Task: estimate the LAK on r2SCAN geometries result for an O atom (bonded to 1 In and 2 Ga; to 2 In and 2 Ga without the defect; 2.70 Å from the defect) at interstitial H (charge -1; as a hydroxyl; nearest metals Ga at 2.3 Å, In at 2.5 Å, Ga at 2.6 Å, In at 2.8 Å and Ga at 2.9 Å) in a-In–Ga–Zn–O with cation ratio In:Ga:Zn = 1:2:1 (remark: such values missed their lab check; a learned potential made the glass; it may ionize in a larger cell; metals trap two of the electrons, and in HSE06 such forms are almost never as stable as charge +1; includes a lasting rearrangement of the glass).
Answer: nuclear quadrupole coupling constant C_Q of ¹⁷O 4.71 MHz

Q: What does r2SCAN with semicore states give for an O atom (bonded to 2 In and 1 Ga at 1.86 to 2.21 Å) in amorphous InGaZnO4 (a-InGaZnO4) (pristine structure from quench run 5) (remark: such values missed their lab check; a learned potential made the glass)?
A: The nuclear quadrupole coupling constant C_Q of ¹⁷O is 4.39 MHz.

Q: What does r2SCAN with semicore states give for an O atom (bonded to 1 In, 1 Ga and 2 Zn at 1.85 to 2.33 Å) in amorphous In-Ga-Zn oxide (In:Ga:Zn = 5:1:6) (defect-free, quenched sample 3) (remark: such values missed their lab check; a learned potential made the glass)?
A: The nuclear quadrupole coupling constant C_Q of ¹⁷O is -2.24 MHz.

Task: estimate the HSE06 on r2SCAN geometries result for an O atom (bonded to 3 In and 1 Ga; 3.80 Å from the defect) at an O vacancy holding one H (charge +1; as H on metal; the missing O was bonded to 3 In and 1 Zn; nearest metals In at 1.9 Å, In at 2.2 Å, In at 2.3 Å, Ga at 3.5 Å and Zn at 3.5 Å) in a-In–Ga–Zn–O with cation ratio In:Ga:Zn = 2:1:1 (remark: such values missed their lab check; a learned potential made the glass; includes a lasting rearrangement of the glass).
Answer: nuclear quadrupole coupling constant C_Q of ¹⁷O -1.32 MHz

Q: What does LAK on r2SCAN geometries give for an O atom (bonded to 3 Ga; 3.29 Å from the defect) at an O vacancy (charge +2; the missing O was bonded to 3 Ga; nearest metals Ga at 2.3 Å, Ga at 2.4 Å, Ga at 2.7 Å, Ga at 3.0 Å and Ga at 3.3 Å) in amorphous Ga2O3 (remark: such values missed their lab check; a learned potential made the glass)?
A: The nuclear quadrupole coupling constant C_Q of ¹⁷O is 6.01 MHz.

Q: What does r²SCAN give for an O atom (bonded to 3 In and 1 Zn; 3.82 Å from the defect) at an O vacancy holding two H (charge 0; as two H on metals; the missing O was bonded to 2 In and 2 Zn; nearest metals In at 2.1 Å, Zn at 2.2 Å, Zn at 2.3 Å, In at 2.3 Å and Zn at 3.3 Å) in In-Zn-O in the amorphous phase (In:Zn at. ratio 2:1) (remark: such values missed their lab check; a learned potential made the glass)?
A: The nuclear quadrupole coupling constant C_Q of ¹⁷O is 3.14 MHz and the ηQ is 0.12.

Task: estimate the r2SCAN with semicore states result for an O atom (bonded to 1 In and 2 Ga at 1.85 to 2.15 Å) in a-In–Ga–Zn–O with cation ratio In:Ga:Zn = 2:2:1 (pristine structure from quench run 6) (remark: such values missed their lab check; a learned potential made the glass).
Answer: nuclear quadrupole coupling constant C_Q of ¹⁷O 5.01 MHz

Task: estimate the HSE06 on r2SCAN geometries result for an O atom (bonded to 4 In; to 3 In without the defect; 3.51 Å from the defect) at interstitial H (charge +1; as a hydroxyl; nearest metals In at 2.7 Å, In at 2.8 Å, In at 2.8 Å, In at 3.0 Å and In at 3.0 Å) in In-Ga-O in the amorphous phase (In:Ga at. ratio 3:1) (remark: such values missed their lab check; a learned potential made the glass; includes a lasting rearrangement of the glass).
Answer: nuclear quadrupole coupling constant C_Q of ¹⁷O 1.79 MHz

Q: What does HSE06 on r2SCAN geometries give for an O atom (bonded to 1 In and 2 Zn; to 2 In and 2 Zn without the defect; 2.57 Å from the defect) at an O vacancy (charge 0; the missing O was bonded to 3 In and 1 Zn; nearest metals Zn at 1.5 Å, In at 2.0 Å, In at 2.4 Å, In at 2.7 Å and In at 3.4 Å) in a-In–Ga–Zn–O with cation ratio In:Ga:Zn = 3:1:2 (remark: such values missed their lab check; a learned potential made the glass; includes a lasting rearrangement of the glass)?
A: The nuclear quadrupole coupling constant C_Q of ¹⁷O is -4.01 MHz.

Q: What does r2SCAN with semicore states give for an O atom (bonded to 3 In and 1 Ga at 1.92 to 2.30 Å) in a-In–Ga–Zn–O with cation ratio In:Ga:Zn = 4:2:3 (pristine structure from quench run 4) (remark: such values missed their lab check; a learned potential made the glass)?
A: The nuclear quadrupole coupling constant C_Q of ¹⁷O is 2.19 MHz.

Task: estimate the r²SCAN result for an O atom (bonded to 1 In and 2 Ga at 1.79 to 2.15 Å) in amorphous In-Ga oxide (In:Ga = 1:5) (defect-free, quenched sample 1) (remark: such values missed their lab check; a learned potential made the glass).
Answer: nuclear quadrupole coupling constant C_Q of ¹⁷O 5.44 MHz and ηQ 0.33

Q: What does LAK on r2SCAN geometries give for an O atom (bonded to 3 Zn; to 5 Zn without the defect; 3.90 Å from the defect) at interstitial H (charge +1; as a hydroxyl; nearest metals Zn at 2.3 Å, Zn at 2.4 Å, Zn at 2.5 Å, Zn at 2.7 Å and Zn at 3.0 Å) in Ga-Zn-O in the amorphous phase (Ga:Zn at. ratio 1:5) (remark: such values missed their lab check; a learned potential made the glass; the sign means little, as η is near 1)?
A: The nuclear quadrupole coupling constant C_Q of ¹⁷O is -2.32 MHz.

Q: What does HSE06 on r2SCAN geometries give for an O atom (bonded to 2 In, 1 Ga and 1 Zn; 3.78 Å from the defect) at interstitial H (charge -1; as H on metal; nearest metals Zn at 1.8 Å, In at 1.9 Å, Zn at 2.9 Å, Ga at 3.0 Å and Zn at 3.2 Å) in a-In–Ga–Zn–O with cation ratio In:Ga:Zn = 1:1:2 (remark: such values missed their lab check; a learned potential made the glass; usually not the lowest form at this charge; the sign means little, as η is near 1)?
A: The nuclear quadrupole coupling constant C_Q of ¹⁷O is 3.58 MHz.

Q: What does LAK on r2SCAN geometries give for an O atom (bonded to 1 In, 1 Ga and 1 Zn; 2.60 Å from the defect) at an O vacancy (charge +2; the missing O was bonded to 1 In and 2 Ga; nearest metals Ga at 2.6 Å, In at 2.7 Å, Ga at 2.8 Å, Zn at 3.3 Å and Ga at 3.3 Å) in amorphous In-Ga-Zn oxide (In:Ga:Zn = 2:1:2) (remark: such values missed their lab check; a learned potential made the glass)?
A: The nuclear quadrupole coupling constant C_Q of ¹⁷O is 4.23 MHz.

Q: What does r²SCAN give for an O atom (bonded to 4 In; 3.95 Å from the defect) at an O vacancy (charge +2; the missing O was bonded to 4 In; nearest metals In at 2.1 Å, In at 2.4 Å, In at 2.5 Å, In at 2.6 Å and Zn at 3.7 Å) in a-In–Ga–Zn–O with cation ratio In:Ga:Zn = 5:1:3 (remark: such values missed their lab check; a learned potential made the glass; the sign means little, as η is near 1)?
A: The nuclear quadrupole coupling constant C_Q of ¹⁷O is 2.12 MHz and the ηQ is 0.94.

Task: estimate the LAK on r2SCAN geometries result for an O atom (bonded to 3 In; 3.85 Å from the defect) at interstitial H (charge +1; as a hydroxyl; nearest metals In at 2.5 Å, In at 2.7 Å, In at 2.8 Å, In at 2.8 Å and In at 2.9 Å) in amorphous In-Zn oxide (In:Zn = 5:1) (remark: such values missed their lab check; a learned potential made the glass).
Answer: nuclear quadrupole coupling constant C_Q of ¹⁷O 4.71 MHz

Task: estimate the HSE06 on r2SCAN geometries result for an O atom (bonded to 1 In and 3 Zn; 3.17 Å from the defect) at an O vacancy holding one H (charge -1; as H on metal; the missing O was bonded to 1 In, 1 Ga and 2 Zn; nearest metals Zn at 1.6 Å, In at 1.6 Å, Zn at 2.1 Å, Zn at 2.4 Å and Ga at 2.9 Å) in a-In–Ga–Zn–O with cation ratio In:Ga:Zn = 1:1:4 (remark: such values missed their lab check; a learned potential made the glass; it may ionize in a larger cell; metals trap two of the electrons, and in HSE06 such forms are almost never as stable as charge +1).
Answer: nuclear quadrupole coupling constant C_Q of ¹⁷O 3.15 MHz

Q: What does HSE06 on r2SCAN geometries give for an O atom (bonded to 1 In and 2 Ga at 1.88 to 2.13 Å) in a-In–Ga–Zn–O with cation ratio In:Ga:Zn = 3:2:1 (pristine structure from quench run 2) (remark: such values missed their lab check; a learned potential made the glass)?
A: The nuclear quadrupole coupling constant C_Q of ¹⁷O is 3.70 MHz.

Q: What does r²SCAN give for an O atom (bonded to 2 In and 2 Zn; 2.99 Å from the defect) at an O vacancy (charge +2; the missing O was bonded to 3 In and 1 Zn; nearest metals Zn at 2.1 Å, In at 2.2 Å, In at 2.5 Å, In at 2.7 Å and Zn at 3.4 Å) in amorphous In-Zn oxide (In:Zn = 1:1) (remark: such values missed their lab check; a learned potential made the glass)?
A: The nuclear quadrupole coupling constant C_Q of ¹⁷O is 1.39 MHz and the ηQ is 0.84.

Q: What does r²SCAN give for an O atom (bonded to 1 In and 3 Ga; 3.04 Å from the defect) at an O vacancy holding one H (charge -1; as H on metal; the missing O was bonded to 1 In and 3 Ga; nearest metals In at 2.0 Å, Ga at 2.1 Å, Ga at 2.2 Å, Ga at 2.4 Å and Ga at 3.2 Å) in In-Ga-O in the amorphous phase (In:Ga at. ratio 1:2) (remark: such values missed their lab check; a learned potential made the glass; metals trap two of the electrons, and in HSE06 such forms are almost never as stable as charge +1; the sign means little, as η is near 1)?
A: The nuclear quadrupole coupling constant C_Q of ¹⁷O is -1.87 MHz and the ηQ is 0.90.